Calculated properties

* wurtzite Al0.67Sc0.33N with Ge on 6.25% of the cation sites and compensating vacancies on 2.08% of the cation sites, stress-free, one quasi-random Al28Sc16Ge3N48 cell: r2SCAN+rVV10 volume per cation site 23.13 Å³, c/a ratio 1.530, mean internal parameter u 0.3978
* polar orthorhombic Hf$_{0.75}$Zr$_{0.25}$O$_2$ (S.G. 29, Pca21), 3.12% O site vacancies, uncompensated, fully relaxed, one Hf$_{24}$Zr$_8$O$_{62}$ SQS, lowest unconstrained polarization switching pathway found for 32 f.u.: r2SCAN+rVV10 volume per cation site (at the transition state) 32.90 Å³, calculated band gap (at the transition state) 1.8 eV
* sphalerite-structure AlN:(Zn,V) with 33.3 at.% Zn and 16.7 at.% V relative to all cations, cell and ions relaxed to zero stress, single Al$_{24}$Zn$_{16}$V$_8$N$_{48}$ SQS cell: r2SCAN+rVV10 volume per cation site 21.96 Å³
* wurtzite GaN with 50% Sc on the cation sublattice, (0001)-oriented film at -1% biaxial strain, single Ga$_{24}$Sc$_{24}$N$_{48}$ special quasirandom structure, lowest unconstrained polarization-switching path found for 48 formula units: r2SCAN+rVV10 volume per cation site (at the transition state) 25.25 Å³, c/a ratio (at the transition state) 1.552, calculated band gap (at the transition state) 2.9 eV
* Sc/F co-substituted polar orthorhombic HfO$_2$, Sc at 12.5% of the cation sublattice and F at 6.25% of the anion sublattice, σ = 0, Hf$_{28}$Sc$_4$O$_{60}$F$_4$ SQS (one configuration), homogeneous P reversal through P4_2/nmc: r2SCAN+rVV10 (remark: the tetragonal structure is distorted) volume per cation site (at the transition state) 33.22 Å³, calculated band gap (at the transition state) 5.0 eV
* Al-doped, O-deficient Pca2_1 ZrO$_2$ with Al on 6.25% of cation sites and O vacancies on 1.56% (charge-compensating) plus 1.56% (uncompensated) of the O sites, cell and ions relaxed to zero stress, single Zr$_{30}$Al$_2$O$_{62}$ SQS cell: r2SCAN+rVV10 volume per cation site 33.41 Å³, mean polar displacement of the anions from their fluorite sites 0.249 Å
* wurtzite Al0.67Sc0.33N with Y on 8.33% of the cation sites, (0001) film at +1% biaxial strain, one quasi-random Al28Sc16Y4N48 cell, uniform polarization reversal through the layered hexagonal structure: r2SCAN+rVV10 volume per cation site (at the transition state) 22.11 Å³, c/a ratio (at the transition state) 1.346, calculated band gap (at the transition state) 1.5 eV
* wurtzite GaN with 8.33% La on the cation sublattice, (0001)-oriented film at +1% biaxial strain, single Ga$_{44}$La$_4$N$_{48}$ special quasirandom structure, lowest unconstrained polarization-switching path found for 48 formula units: r2SCAN+rVV10 volume per cation site (at the transition state) 24.66 Å³, c/a ratio (at the transition state) 1.613, calculated band gap (at the transition state) 1.8 eV
* t-phase HfO$_2$ (P42/nmc) with 18.8% Sb (cation-site basis) and 4.69% compensating O vacancies (O-site basis), cell and ions relaxed to zero stress, single Hf$_{26}$Sb$_6$O$_{61}$ SQS cell: r2SCAN+rVV10 (remark: the tetragonal cell is distorted, and is tetragonal only on average) volume per cation site 34.07 Å³
* wurtzite AlN with 33.3% Gd on the cation sublattice, fully relaxed, one Al$_{32}$Gd$_{16}$N$_{48}$ SQS, lowest unconstrained polarization switching pathway found for 48 f.u.: r2SCAN+rVV10 (remark: 4f levels left out) volume per cation site (at the transition state) 25.87 Å³, c/a ratio (at the transition state) 1.585, calculated band gap (at the transition state) 2.9 eV
* tetragonal (P42/nmc) HfO$_2$ doped with 12.5 cation% Si clustered on neighboring cation sites, Hf$_{28}$Si$_4$O$_{64}$ periodic cell, no epitaxial constraint, relaxed lattice: r2SCAN+rVV10 (remark: the tetragonal cell is distorted, and is tetragonal only on average) volume per cation site 32.52 Å³
* ZrO$_2$:Ba (Pca2₁, 3.12% cation-site substitution, 1.56% of O sites vacant for charge balance), (001) film, ε$_{xx}$ = ε$_{yy}$ = +1%, single SQS cell (Zr$_{31}$BaO$_{63}$): r2SCAN+rVV10 volume per cation site 34.70 Å³, mean polar displacement of the anions from their fluorite sites 0.278 Å, mean in-plane stress (positive if tensile) 4.0 GPa
* ZrO$_2$:Sr (Pca2₁, 3.12% cation-site substitution, 1.56% of O sites vacant for charge balance), zero stress, single Zr$_{31}$SrO$_{63}$ SQS, homogeneous polarization switching via Pbcm, O ions crossing the cation planes: r2SCAN+rVV10 volume per cation site (at the transition state) 33.37 Å³, calculated band gap (at the transition state) 3.8 eV
* Ga/F co-substituted polar orthorhombic Hf$_{0.5}$Zr$_{0.5}$O$_2$, Ga at 6.25% of the cation sublattice and F at 3.12% of the anion sublattice, cell and ions relaxed to zero stress, single Hf$_{15}$Zr$_{15}$Ga$_2$O$_{62}$F$_2$ SQS cell: r2SCAN+rVV10 volume per cation site 33.44 Å³, mean polar displacement of the anions from their fluorite sites 0.258 Å
* Ce-doped tetragonal HfO$_2$ (P42/nmc) with 18.8% of the cation sites substituted, cell and ions relaxed to zero stress, single Hf$_{26}$Ce$_6$O$_{64}$ SQS cell: r2SCAN+rVV10 (remark: the tetragonal cell is distorted, and is tetragonal only on average) volume per cation site 34.48 Å³
* (Ca, Si)-codoped w-GaN with Ca on 8.33% and Si on 8.33% of cation sites, (0001) film, ε$_{xx}$ = ε$_{yy}$ = +2%, single SQS cell (Ga$_{40}$Ca$_4$Si$_4$N$_{48}$): r2SCAN+rVV10 volume per cation site 23.76 Å³, c/a ratio 1.576, mean internal parameter u 0.3822, mean in-plane stress (positive if tensile) 7.1 GPa
* Pca21-phase HfO$_2$ doped with 3.12% Gd and 3.12% Sc (cation-site basis) and containing 1.56% compensating O vacancies (O-site basis), σ = 0, Hf$_{30}$GdScO$_{63}$ SQS (one configuration), homogeneous P reversal through P4_2/nmc: r2SCAN+rVV10 (remark: 4f levels left out) volume per cation site (at the transition state) 33.29 Å³, calculated band gap (at the transition state) 4.4 eV
* tetragonal (P42/nmc) HfO2, clamped to the polar phase's (111) plane at 0% biaxial strain, in its own lowest orientation: r2SCAN+rVV10 volume per cation site 32.97 Å³, mean in-plane stress (positive if tensile) 0.0 GPa
* wurtzite ZnO with 66.7% Mg on the cation sublattice, (0001) film, ε$_{xx}$ = ε$_{yy}$ = -1%, single SQS cell (Mg$_{32}$Zn$_{16}$O$_{48}$): r2SCAN+rVV10 volume per cation site 23.25 Å³, c/a ratio 1.601, mean internal parameter u 0.3824, mean in-plane stress (positive if tensile) -2.0 GPa
* wurtzite AlN with 33.3% In on the cation sublattice, (0001)-oriented film at +3% biaxial strain, single Al$_{32}$In$_{16}$N$_{48}$ special quasirandom structure, lowest unconstrained polarization-switching path found for 48 formula units: r2SCAN+rVV10 volume per cation site (at the transition state) 24.92 Å³, c/a ratio (at the transition state) 1.546, calculated band gap (at the transition state) 1.9 eV
* Yb-substituted AlN in the zinc blende structure, with an Yb cation site fraction of 8.33%, cell and ions relaxed to zero stress, single Al$_{44}$Yb$_4$N$_{48}$ SQS cell: r2SCAN+rVV10 volume per cation site 21.73 Å³
* wurtzite GaN with 33.3% Y on the cation sublattice, (0001) thin film, in-plane biaxial strain +1%, one Ga$_{32}$Y$_{16}$N$_{48}$ quasirandom supercell, homogeneous ferroelectric switching along the path through the planar h-BN-like configuration: r2SCAN+rVV10 volume per cation site (at the transition state) 25.81 Å³, c/a ratio (at the transition state) 1.475, calculated band gap (at the transition state) 1.8 eV
* tetragonal (P42/nmc) HfO2 with Te on 6.25% of the cation sites, stress-free, one quasi-random Hf30Te2O64 cell: r2SCAN+rVV10 (remark: the tetragonal cell is distorted, and is tetragonal only on average) volume per cation site 33.59 Å³
* wurtzite AlN with Ca on 4.17% of the cation sites and Ta on 2.08% of the cation sites, stress-free, one quasi-random Al45Ca2TaN48 cell, uniform polarization reversal through the layered hexagonal structure: r2SCAN+rVV10 volume per cation site (at the transition state) 20.22 Å³, c/a ratio (at the transition state) 1.296, calculated band gap (at the transition state) 2.5 eV
* wurtzite Al0.75Sc0.25N with La on 8.33% of the cation sites, (0001) film at -1% biaxial strain, one quasi-random Al32Sc12La4N48 cell: r2SCAN+rVV10 volume per cation site 23.65 Å³, c/a ratio 1.578, mean internal parameter u 0.3887, mean in-plane stress (positive if tensile) -3.0 GPa
* polar orthorhombic (Pca21) Hf0.5Zr0.5O2 with La on 6.25% of the cation sites and Ta on 6.25% of the cation sites, stress-free, one quasi-random Hf14Zr14La2Ta2O64 cell, uniform polarization reversal through the tetragonal structure: r2SCAN+rVV10 volume per cation site (at the transition state) 34.22 Å³, calculated band gap (at the transition state) 4.3 eV
* t-phase Hf$_{0.5}$Zr$_{0.5}$O$_2$ (P42/nmc) with 6.25% Sr (cation-site basis) and 3.12% compensating O vacancies (O-site basis), in-plane lattice fixed to the polar phase's (111) plane at -2% biaxial strain, most stable orientation of this phase, one Hf$_{15}$Zr$_{15}$Sr$_2$O$_{62}$ special quasirandom structure: r2SCAN+rVV10 (remark: the tetragonal cell is distorted, and is tetragonal only on average) volume per cation site 33.56 Å³, mean in-plane stress (positive if tensile) -3.6 GPa
* monoclinic (P21/c) Hf0.5Zr0.5O2 with Er on 6.25% of the cation sites and compensating vacancies on 1.56% of the O sites, clamped to the polar phase's (001) plane at +2% biaxial strain, in its own lowest orientation, one quasi-random Hf15Zr15Er2O63 cell: r2SCAN+rVV10 volume per cation site 35.20 Å³, mean in-plane stress (positive if tensile) 0.0 GPa
* (Zn, Ta)-codoped w-GaN with Zn on 8.33% and Ta on 4.17% of cation sites, fully relaxed, one Ga$_{42}$Zn$_4$Ta$_2$N$_{48}$ SQS, lowest unconstrained polarization switching pathway found for 48 f.u.: r2SCAN+rVV10 volume per cation site (at the transition state) 23.51 Å³, c/a ratio (at the transition state) 1.645, calculated band gap (at the transition state) 1.8 eV
* t-phase HfO$_2$ (P42/nmc) with 6.25% Al (cation-site basis) and 1.56% compensating O vacancies (O-site basis), in-plane lattice fixed to the polar phase's (111) plane at -1% biaxial strain, most stable orientation of this phase, one Hf$_{30}$Al$_2$O$_{63}$ special quasirandom structure: r2SCAN+rVV10 (remark: the tetragonal cell is distorted, and is tetragonal only on average) volume per cation site 32.89 Å³, mean in-plane stress (positive if tensile) -1.1 GPa
* t-phase Hf$_{0.5}$Zr$_{0.5}$O$_2$ (P42/nmc) with 3.12% Be (cation-site basis) and 1.56% compensating O vacancies (O-site basis), in-plane lattice fixed to the polar phase's (001) plane at -2% biaxial strain, most stable orientation of this phase, one Zr$_{16}$Hf$_{15}$BeO$_{63}$ special quasirandom structure: r2SCAN+rVV10 volume per cation site 32.41 Å³, mean in-plane stress (positive if tensile) -8.2 GPa
* layered hexagonal (held flat) ZnO with Mg on 25% of the cation sites, with the dopants filling whole columns along c, stress-free, Zn36Mg12O48 cell: r2SCAN+rVV10 volume per cation site 22.25 Å³, c/a ratio 1.263